DFT results

Calculations on RuCaAs2 (P4/nmm) with DFT (r2SCAN) yield a bare intraband plasma frequency ħω_p of 5.74 eV, an unscreened plasma energy (minimum over polarisation directions) of 0.68 eV, a lowest plasmon energy of 13.34 eV, a LSPR quality factor −ε′/ε″ (λ = 633 nm) of 0.06, a fraction of incident sunlight absorbed by an opaque specimen of 42 % and a luminous transmittance of a 10 nm thick film of 29 %.
With DFT (r2SCAN), we obtain for Sr2LaAg2 (P4/mbm) a bare intraband plasma frequency ħω_p of 2.55 eV, an unscreened plasma energy (minimum over polarisation directions) of 2.36 eV, a lowest plasmon energy of 4.22 eV, a transparency bandwidth above the plasmon resonance of 0.00 eV, a LSPR quality factor −ε′/ε″ (λ = 633 nm) of 0.44 and a fraction of incident sunlight absorbed by an opaque specimen of 39 %.